DFT results

Crystal & Space group & Method & Remark & Calculated smallest direct gap [eV] \\
\hline
As3PTe6 & Pm & DFT (LDA) & doubtful: the gap is so narrow that the bands may be crossed or inverted & 0.085 \\